## ordered SnS0.25Se1.75, atomically thin sheet
r2SCAN results
remark: doubtful
VBM depth below vacuum: 6.3 eV

## CuSnSbSe3 (P21/m, no. 11)
PBEsol results
E_f: -0.3 eV per atom

## SrPd2In (P63/mmc, no. 194), (10-10) slab, 7.9 Å film
MS1 results
calculated Eg: 0.0 eV

## ordered Mg0.5Cd0.5O (Pmmn, no. 59)
r2SCAN results
remark: doubtful
harmonic mean of the directional hole effective masses: 1.304 m₀

## KCuTe (P63/mmc, no. 194), (11-20) slab, 8.8 Å film
HSE12s results
electron affinity χ: 2.2 eV

## Pd5Sn (R32), (10-10) surface, 6.9 Å film
r2SCAN results
surface formation energy: 1.6 J/m²

## HfAg3S4 (P-43m)
r²SCAN+SOC results
DOS near EF (about ±0.4 eV): 0.684 states/eV per atom

## MgAsTe2Br (C2/m)
PBEsol results
electron band mass: 0.22 m₀

## Hf2Co3Al (P63/mmc, no. 194), (10-10) slab, 13.0 Å film
r2SCAN results
remark: doubtful: the cells may be in different spin or electronic states, so their differences needn't come from the stated change
work function: 3.9 eV

## CaY2In9 (P4/mmm, no. 123), neutral indium vacancy (site 2 of 4), 24-atom cell, from the pure elements
r²SCAN+rVV10 results
remark: doubtful
defect formation enthalpy ΔHf: 1.2 eV

## PbAt2 (P63mc), sheet, 4 layers
HSE06 results
electron affinity χ: 3.8 eV

## TaMoS3Se (P1, no. 1), tungsten at the molybdenum position (next to 3 S and 3 Se), 1 in 4
rVV10 results
DOS near EF (about ±0.4 eV): 0.518 states/eV per atom

## HfTiBr5I (Cm, no. 8)
rVV10 results
remark: doubtful: the cell and its end members may not have kept one structure
Ti2Br5I–Hf2Br5I mixing energy (Amm2 endmembers as reference): -29.13 meV per atom

## SrAu4As2 (P42/mnm), neutral As vacancy, 28-atom cell
r2SCAN results
DOS near EF (about ±0.4 eV): 0.279 states/eV per atom

## iridium, thin film exposing the (0001) face, about 13 Å thick, with Pd for the outermost Ir
HSE06 results
work function: 4.8 eV

## IrCo2 (C2/m, no. 12)
SevenNet-l3i5 (machine-learned potential) results
volume per atom: 12 Å3/atom

## Ta2W2S3Se5 (P3m1), neutral W vacancy (site 2 of 2), 48-atom cell
LDA results
DOS near EF (about ±0.4 eV): 0.510 states/eV per atom

## Ni3Cu5 (Cmmm, no. 65)
PBEsol+SOC results
remark: doubtful: the average over energy may be far from the value at the Fermi level itself, and can even change the other way
DOS near EF (about ±0.4 eV): 1.072 states/eV per atom

## Ni5CuAl4 (P4/mmm, no. 123), (110) slab, 4.1 Å film
HSE06 results
work function: 4.7 eV

## AuSnAs (P3m1), Bi substituting for Sn, 1 in 9
r2SCAN results
a: 3.965 Å
c-axis lattice parameter: 4.836 Å
doped-site bond distance d_avg, averaged over the 6 nearest neighbours: 2.912 Å
relative change in volume per atom: 1.071 %

## NbGa11Se18 (P1, no. 1)
PBEsol results
remark: doubtful
calculated largest spacing between adjacent energy levels near the Fermi level: 0.605 eV

## Th3ZrN4I4 (I4mm, no. 107)
rev-vdW-DF2 results
E_f: -1.9 eV per atom

## LiAuS2 (C2/m, no. 12), (100) slab, 6.7 Å film
PBEsol results
electron affinity χ: 5.3 eV

## SrIrCuO5 (C2/c, no. 15), neutral oxygen vacancy (site 2 of 3), 32-atom cell
PBEsol results
DOS near EF (about ±0.4 eV): 0.673 states/eV per atom
spin polarization around the Fermi energy: -0.14 %
total spin magnetic moment of the cell: 0.333 μB
highest spin magnetic moment among all atomic sites: 0.227 μB